Calculated properties

η′-Cu6Sn5(001)/tetragonal K2PdCl4(201) by r2SCAN+rVV10 (remark: this method failed a lab check: work of separation) -> work of separation 0.36 J/m²
film of Ru on β-Ga2O3(100) by r2SCAN with HSE06 band edges (remark: this method failed its lab check) -> n-type SBH 0.36 eV, p-type SBH 3.83 eV
hexagonal WN(10-10)/tetragonal AlInAs2(112) [zincblende (110)] by r2SCAN+rVV10 -> minimum interfacial distance 1.95 Å, interface dipole potential 0.58 eV
KTaO3/CaHfO3 on KTaO3(001) by a dielectric-dependent hybrid + spin-orbit coupling -> Ev(KTaO3) - Ev(CaHfO3) 0.260 eV, calculated band gap of KTaO3 3.775 eV, calculated band gap of CaHfO3 6.695 eV
Zn0.625Cd0.125Mg0.25S0.4375Se0.5625/Zn0.5Hg0.5S heterojunction grown on GaAs(001) by HSE06 + spin-orbit coupling -> Ec(Hg0.5Zn0.5S) - Ec(Zn0.625Cd0.125Mg0.25S0.4375Se0.5625) -1.034 eV, Ev(Zn0.625Cd0.125Mg0.25S0.4375Se0.5625) - Ev(Hg0.5Zn0.5S) -0.097 eV, calculated band gap of Zn0.625Cd0.125Mg0.25S0.4375Se0.5625 2.708 eV, calculated band gap of Zn0.5Hg0.5S 1.577 eV
Ga0.375Al0.625As/AlAs heterojunction grown on GaAs(001) by HSE06 + spin-orbit coupling -> Ec(AlAs) - Ec(Al0.625Ga0.375As) -0.208 eV, Ev(Al0.625Ga0.375As) - Ev(AlAs) 0.225 eV, calculated band gap of Ga0.375Al0.625As 1.955 eV, calculated band gap of AlAs 1.971 eV
tetragonal CdZnTe2(100) [zincblende (110)]/cubic Cu3NbSe4(110) by r2SCAN+rVV10 -> work of separation 0.51 J/m², minimum interfacial distance 2.45 Å, interface dipole potential -0.51 eV
Sn(100) on MoB2(01−12) (rhombohedral MoB2 structure) by r2SCAN+rVV10 -> work of separation 2.35 J/m², metal–substrate work of adhesion Wa (not exceeding 2σ_metal) 1.19 J/m², contact angle 0 degrees, interface distance d_int 1.95 Å